When monoclinic SnSSe (space group C2/m) is calculated with PBE+D3(BJ), the mean interlayer distance is 5.938 Å.
We ran r2SCAN+D3(BJ) on monoclinic Bi3Tl2Pt4I3 (space group Cm) and found that its mean interlayer distance is 5.980 Å.
When monoclinic Mo4S5SeTe2 (space group Cm) is calculated with r2SCAN+D3(BJ), the mean interlayer distance is 6.560 Å.
We ran PBE+D3(BJ) on monoclinic Sn5S7Se3 (space group Cm) and found that its mean interlayer distance is 5.886 Å.
When WMoTe4 (space group Cm) is calculated with PBE+D3(BJ), the mean interlayer distance is 6.857 Å.
When In2GaAlSe6 (space group Cm) is calculated with PBE+D3(BJ), the mean interlayer distance is 5.678 Å.
When monoclinic VHfSe4 (space group C2/m) is calculated with rev-vdW-DF2, the mean interlayer distance is 6.102 Å.
We ran PBE+D3(BJ) on monoclinic MoSSe (space group Cm) and found that its mean interlayer distance is 6.176 Å.
When monoclinic GeBiSbTe4 (space group C2/m) is calculated with rev-vdW-DF2, the mean interlayer distance is 13.76 Å.
We ran r2SCAN+D3(BJ) on monoclinic GaInSe2 (space group Cm) and found that its mean interlayer distance is 4.745 Å.
When monoclinic Mo3SSe4Te (space group Cm) is calculated with PBE+D3(BJ), the mean interlayer distance is 6.399 Å.
When TaNbS4 (space group P2/m) is calculated with PBE+D3(BJ), the mean interlayer distance is 5.748 Å.